Calculated properties

Compound  System  Theory  Remark  Result
amorphous SiO2 surface with an OH density of 4.1 nm⁻²  tetrakis(ethylmethylamido)hafnium adsorbed on a full inhibitor layer of butylphosphonic acid (bound by BuPO3H2 + OH* → PC4H10O3* + H2O; 3.4 per nm²), less one molecule per cell,, 1.45 nm² cell, gas at 10 Pa  transition-state theory on optB88-vdW//r2SCAN+rVV10  not checked against measurements; one patch of a glass that a learned potential made; the slab has a lower form; with estimated vibrations  common logarithm of the fraction of sites occupied by the intact molecule at equilibrium at 250 °C, disregarding reactions -1.5
amorphous InGaZnO4 (cooled at 270 K/ps)  Zn atom (neighbours O at 1.91, 1.95, 2.03 and 2.05 Å; H at 1.79 Å; nearest metal Ga at 3.05 Å; 1.79 Å from the defect) at interstitial H (charge 0; as H on metal; nearest metals Zn at 1.8 Å, Zn at 2.0 Å, In at 2.3 Å, Ga at 2.7 Å and Ga at 3.1 Å)  HSE06 on r2SCAN geometries  a learned potential made the glass; this form is never the stable one in HSE06  s-orbital spin population in the atom's PAW sphere -0.016 electrons; spin-up minus spin-down p occupancy of the atom's PAW sphere -0.006 electrons; d contribution to the atomic spin moment inside the PAW sphere 0.064 electrons